Simulation summary

Crystal	Symmetry	System	Theory	Result
tetragonal VMg4O5(110) slab	I4/m	MgO-terminated, with MgO and VO beneath, from the bulk band edges	hybrid DFT (HSE06)	CBM depth below vacuum 0.0 eV
monoclinic Cd2Mg2Te3Se	C2	V_Se, at the chemical potential limit most favorable to the defect	r2SCAN+rVV10 with HSE06 band edges	defect formation enthalpy with the Fermi energy at midgap 1.64 eV
wurtzite cadmium selenide(10-10) slab	-	CdSe-terminated, with CdSe beneath	r2SCAN+rVV10	calculated surface gap 1.09 eV
orthorhombic BiSbS3(100) slab	Pnma	S-terminated, with Sb beneath, from the bulk band edges	hybrid DFT (HSE06)	CBM depth below vacuum 4.3 eV
monoclinic rubidium lanthanum tungstate	C2/m	W_La	hybrid DFT (HSE06)	transition level ε(2+/3+) measured from the VBM 2.78 eV; transition level ε(2+/3+) measured down from the CBM 2.42 eV; transition level ε(1+/2+) measured from the VBM 3.27 eV; transition level ε(1+/2+) measured down from the CBM 1.92 eV; transition level ε(0/1+) measured from the VBM 3.94 eV; transition level ε(0/1+) measured down from the CBM 1.26 eV
monoclinic Ag2VO8P2(011) slab	P21/c	terminated by Ag (out of Ag2O), with a half-occupied layer of O, a half-occupied layer of O, AgO (out of Ag2O) and O beneath	r2SCAN+U	local magnetic moment of the topmost V atoms 0.74 μ_B
θ-alumina	C2/m	Ga_Al–V_Al center	hybrid DFT (HSE06)	transition level ε(0/1+) measured from the VBM 0.34 eV; transition level ε(0/1+) measured down from the CBM 6.22 eV; transition level ε(1−/0) measured from the VBM 1.16 eV; transition level ε(1−/0) measured down from the CBM 5.41 eV; transition level ε(2−/1−) measured from the VBM 1.57 eV; transition level ε(2−/1−) measured down from the CBM 5.00 eV
GaSb	F-43m	Ar migration by the interstitial mechanism, zinc-blende, charge 0	hybrid DFT (HSE06)	3D migration barrier 1.31 eV